DFT results

an adlayer of cod on Ru(0001), 1.59 nm² cell, cod: 1,5-cyclooctadiene; optB88-vdW//rev-vdW-DF2 (remark: not checked against measurements; a forced packing, past saturation); E_ads per adsorbate at 3.8 nm⁻² (average, negative = bound): -1.24 eV; E_ads per adsorbate at 4.4 nm⁻² (average, negative = bound): -0.36 eV
an adlayer of AlF on Mo(110), 1.12 nm² cell; RPBE//rev-vdW-DF2 (remark: not checked against measurements); E_ads per adsorbate at 0.9 nm⁻² (average, negative = bound): -2.29 eV; E_ads per adsorbate at 7.1 nm⁻² (average, negative = bound): -2.56 eV; E_ads per adsorbate at 10.7 nm⁻² (average, negative = bound): -2.55 eV; E_ads per adsorbate at 14.3 nm⁻² (average, negative = bound): -2.27 eV
NO adsorbed on Si-terminated tetragonal MoSi2(112), cell cross-section 1.24 nm^2; r2SCAN+rVV10//rev-vdW-DF2 (remark: not checked against measurements); E_ads per adsorbate at 0.8 nm⁻² (average, negative = bound): -2.55 eV
C2H4 adsorbed on Rh(211), cell cross-section 1.07 nm^2; optB88-vdW//rev-vdW-DF2; E_ads per adsorbate at 6.6 nm⁻² (average, negative = bound): -1.04 eV
an adlayer of CH3 on Cu(111), 0.9 nm² cell; r2SCAN+rVV10//rev-vdW-DF2 (remark: at best metastable in rev-vdW-DF2; a forced packing, past saturation); E_ads per adsorbate at 11.1 nm⁻² (average, negative = bound): -1.11 eV
adlayer of COD on Ir(111), 1.61 nm² cell, cod: 1,5-cyclooctadiene; r2SCAN+rVV10//rev-vdW-DF2 (remark: not checked against measurements); E_ads per adsorbate at 0.6 nm⁻² (average, negative = bound): -2.59 eV; E_ads per adsorbate at 1.2 nm⁻² (average, negative = bound): -2.47 eV; E_ads per adsorbate at 1.9 nm⁻² (average, negative = bound): -2.40 eV; E_ads per adsorbate at 2.5 nm⁻² (average, negative = bound): -2.16 eV; E_ads per adsorbate at 3.1 nm⁻² (average, negative = bound): -2.09 eV